## β-Si3N4 (0001) with surface densities of 6.0 nm⁻² for NH2 and 6.0 nm⁻² for NH, surface N atom (bonded to 3 Si, and to Ru of the adsorbate; 1.1 Å below the adsorbate-free surface's top heavy atom) beside the adsorbed product of the step N-H* + RuCp2 → N-Ru(C5H5)* + CpH, coverage 0.67 × 10¹⁴ cm⁻²
r2SCAN ΔSCF on r2SCAN+rVV10 geometries results
remark: its lab check passed, but had no case like this; the product may have lower forms
N 1s core-electron binding energy (CEBE) from the adsorbate-free substrate's vacuum level on a scale anchored to one measured line: 400.96 eV
binding energy offset of the nitrogen 1s photoemission peak from the substrate's own peak: 0.54 eV
initial-state contribution to the N 1s core-level shift relative to the substrate peak: 0.68 eV
core-hole screening contribution to the N 1s BE shift relative to the substrate signal: -0.14 eV

## hydroxylated (-111) surface of monoclinic HfO2 with 2.3 terminal and 2.3 bridging OH groups per nm², N atom (in C4H13HfN2O; bonded to 2 C and Hf, and to Hf of the surface; one of 2 alike) of the adsorbed product of the step O-Hf(NMe2)3* + H2O → O-Hf(NMe2)2(OH)* + HNMe2 (earlier: Hf(NMe2)4 binds at O-H and loses NMe2 as HNMe2), coverage 0.76 × 10¹⁴ cm⁻²
r2SCAN ΔSCF on r2SCAN+rVV10 geometries results
remark: its lab check passed, but had no case like this; the product may have lower forms
N 1s core-electron binding energy (CEBE) from the adsorbate-free substrate's vacuum level on a scale anchored to one measured line: 403.16 eV

## α-cristobalite SiO2(101) with 4.9 single silanols per nm², N atom (in C8H19HfN2; bonded to 2 C and Hf) of the adsorbed product of the step O-Hf(NEt2)3* → O-Hf(NEt2)(NEtCHMe)* + HNEt2 (earlier: Hf(NEt2)4 binds at O-H and loses NEt2 as HNEt2), coverage 0.61 per nm²
HSE06 ΔSCF on r2SCAN+rVV10 geometries results
remark: its lab check passed, but had no case like this; the product may have lower forms
N 1s core-electron binding energy (CEBE) from the adsorbate-free substrate's vacuum level on a scale anchored to one measured line: 402.38 eV

## amorphous Al2O3 with 7.2 F per nm², N atom (bonded to N) of intact adsorbed N2O, coverage 0.90 per nm²
PBEsol ΔSCF on r2SCAN+rVV10 geometries results
remark: its lab check passed, but had no case like this; one small patch, and a learned potential made the glass; the surface is metastable, as it has a lower form; less sure, as electrons probably drifted into a level that the hole pulls down
N 1s core-electron binding energy (CEBE) from the adsorbate-free substrate's vacuum level on a scale anchored to one measured line: 409.16 eV

## Ru(0001) slab with an ordered (2×2) overlayer of O adatoms in threefold hcp positions (¼ monolayer), N atom (bonded to 2 C, and to Ru of the surface) of intact adsorbed imidazole, coverage 0.99 × 10¹⁴ cm⁻²
r2SCAN ΔSCF on r2SCAN+rVV10 geometries results
remark: its lab check passed, but had no case like this
N 1s binding energy (referenced to the Fermi level, calibrated to one measured line): 399.48 eV

## bare Mo(110) slab, N atom (bonded to 2 C and Ti) of intact adsorbed Ti(NMe2)4, coverage 0.89 × 10¹⁴ cm⁻²
RPBE ΔSCF on r2SCAN+rVV10 geometries results
remark: its lab check passed, but had no case like this; the hole is probably overscreened in this small cell; a charge-transfer final state, so the main line may lie higher
N 1s binding energy (referenced to the Fermi level, calibrated to one measured line): 397.99 eV

## Ir(111), with a quarter layer of O in fcc hollows (2×2), N atom (bonded to 2 C and Si) of intact adsorbed SiMe3(NMe2), coverage 0.98 per nm²
RPBE ΔSCF on r2SCAN+rVV10 geometries results
remark: its lab check passed, but had no case like this; at best metastable, as a reacted form is lower
N 1s binding energy (referenced to the Fermi level, calibrated to one measured line): 398.15 eV

## bare amorphous InGaZnO4, N atom (in C6H16NSi; bonded to 2 C and Si, and to Ga of the surface) of reacted SiH3(NiPr2) (split into C6H16NSi (on Ga and O) and H (on Zn)), coverage 0.86 per nm²
r2SCAN ΔSCF on r2SCAN+rVV10 geometries results
remark: its lab check passed, but had no case like this; one small patch, and a learned potential made the glass; other products may be lower
N 1s core-electron binding energy (CEBE) from the adsorbate-free substrate's vacuum level on a scale anchored to one measured line: 405.64 eV

## AlN (10-10) face with all top aluminum sites singly occupied by NH2 and all top nitrogen sites singly occupied by hydrogen, surface N atom (bonded to 2 H and Al, and to Al of the adsorbate; donating an H bond to N; level with the adsorbate-free surface's top heavy atom) beside the adsorbed product of the step N-H* + N-AlEt2* → (N)2AlEt* + C2H6 (earlier: AlEt3 monomer binds at N-H and loses Et as C2H6), coverage 1.08 × 10¹⁴ cm⁻²
PBEsol ΔSCF on r2SCAN+rVV10 geometries results
remark: its lab check passed, but had no case like this; the product may have lower forms
N 1s core-electron binding energy (CEBE) from the adsorbate-free substrate's vacuum level on a scale anchored to one measured line: 402.81 eV
binding energy offset of the nitrogen 1s photoemission peak from the substrate's own peak: 1.87 eV